Fe_4 cluster on the clean Ti-terminated TiN(111) surface, lowest-energy isomer identified, without surface reaction; r2SCAN+rVV10 (remark: this method missed its lab check; the program warned about an electronic state; the slab's magnetism may be an artefact; its magnetic state differs between methods); single-atom removal energy, referenced to an isolated adatom on the surface 0.44 eV
tin cluster containing 4 atoms on alpha-cristobalite SiO2(101), single silanol density 4.9 per nm², lowest-energy isomer identified, without surface reaction; rev-vdW-DF2 (remark: the same calculation in r2SCAN+rVV10 missed its lab check; may include a change of the surface itself); single-atom removal energy, referenced to an isolated adatom on the surface 2.99 eV